Simulation summary

Q: What does r²SCAN+rVV10 give for Rb3K3MgBr8 (R-3m, #166)?
A: The mean electron mass is 0.43 m_e.

Q: What does r²SCAN+rVV10 give for Na2Mg2(C2O4)3·2H2O (P2_1/c, #14)?
A: The mean electron mass is 11.00 m_e.

Q: What does r²SCAN+rVV10 give for K3BiCl6 (P21/c)?
A: The mean electron mass is 3.00 m_e.

Q: What does r2SCAN give for GdAgSeS (P2_1, #4)?
A: The mean electron mass is 0.45 m_e.